Relaxed structures from a DFT study of the reaction H* → H(g) (desorption of a radical) at a surface In atom at the trench's edge on otherwise clean InAs(001)-β2(2×4)

They can include metastable forms and reference structures, such as a clean host or a free molecule. Learned potentials proposed many of the starting structures, and made any amorphous part.

A slab (As56H25In44, net moment 1 μB), relaxed in r2SCAN+rVV10 with the first 56 atoms held:
125
Lattice="17.2042 0 0 0 17.2042 0 0 0 22.5" pbc="T T F"
H 0.987 0 6
H 3.314 0 6
H 7.615 0 6
H 9.589 0 6
H 11.916 0 6
H 16.217 0 6
H 3.314 4.301 6
H 5.288 4.301 6
H 7.615 4.301 6
H 11.916 4.301 6
H 13.89 4.301 6
H 16.217 4.301 6
H 0.987 8.602 6
H 3.314 8.602 6
H 7.615 8.602 6
H 9.589 8.602 6
H 11.916 8.602 6
H 16.217 8.602 6
H 3.314 12.903 6
H 5.288 12.903 6
H 7.615 12.903 6
H 11.916 12.903 6
H 13.89 12.903 6
H 16.217 12.903 6
As 2.15 0 6.994
As 6.452 0 6.994
As 10.753 0 6.994
As 15.054 0 6.994
As 2.15 4.301 6.994
As 6.452 4.301 6.994
As 10.753 4.301 6.994
As 15.054 4.301 6.994
As 2.15 8.602 6.994
As 6.452 8.602 6.994
As 10.753 8.602 6.994
As 15.054 8.602 6.994
As 2.15 12.903 6.994
As 6.452 12.903 6.994
As 10.753 12.903 6.994
As 15.054 12.903 6.994
In 2.15 2.15 8.514
In 6.452 2.15 8.514
In 10.753 2.15 8.514
In 15.054 2.15 8.514
In 2.15 6.452 8.514
In 6.452 6.452 8.514
In 10.753 6.452 8.514
In 15.054 6.452 8.514
In 2.15 10.753 8.514
In 6.452 10.753 8.514
In 10.753 10.753 8.514
In 15.054 10.753 8.514
In 2.15 15.054 8.514
In 6.452 15.054 8.514
In 10.753 15.054 8.514
In 15.054 15.054 8.514
As 12.896 2.113 9.967
As 4.323 2.173 10.024
As 0.049 2.253 9.963
As 8.62 2.275 10.028
As 8.618 6.342 10.019
As 4.324 6.42 10.027
As 12.898 10.72 9.963
As 4.324 10.79 10.024
As 8.623 10.826 10.035
As 0.049 10.858 9.962
As 8.62 14.948 10.026
As 4.325 15.029 10.029
As 12.972 6.441 10.141
As 17.192 6.414 10.127
As 17.193 15.021 10.128
As 12.971 15.051 10.133
In 8.7 0.011 11.349
In 4.375 8.605 11.448
In 8.738 8.565 11.389
In 4.379 0.001 11.469
In 16.972 0.127 11.473
In 16.953 8.726 11.46
In 13.328 0.079 11.554
In 13.114 4.167 11.627
In 4.414 4.292 11.626
In 13.299 8.691 11.561
In 13.176 12.79 11.587
In 4.431 12.91 11.636
In 17.107 4.227 11.693
In 8.702 4.327 11.727
In 17.13 12.835 11.692
In 8.683 12.889 11.697
As 2.09 0.012 12.844
As 6.569 0.002 12.846
As 2.079 8.62 12.818
As 6.566 8.627 12.835
As 10.962 8.55 12.822
As 10.947 17.199 12.791
As 2.233 4.29 13.198
As 10.87 4.318 13.23
As 15.12 12.02 13.249
As 2.247 12.913 13.202
As 10.895 12.913 13.208
As 15.171 0.913 13.262
As 15.107 3.415 13.254
As 6.524 4.273 13.306
As 15.167 9.519 13.256
As 6.539 12.913 13.324
In 2.896 1.989 14.34
In 10.239 1.995 14.304
In 2.83 6.618 14.299
In 2.869 10.598 14.318
In 10.279 10.587 14.287
In 2.895 15.227 14.322
In 10.194 15.223 14.308
In 10.95 6.619 14.638
In 6.381 6.657 14.565
In 6.506 10.526 14.648
In 6.56 1.894 14.668
In 6.555 15.306 14.656
H 12.322 6.605 15.69
As 8.659 7.453 15.762
As 8.673 1.247 16.235
As 4.396 7.363 16.228
As 4.429 9.845 16.24
As 8.651 9.838 16.175
As 4.46 15.958 16.245
As 8.653 15.969 16.247
As 4.465 1.237 16.255
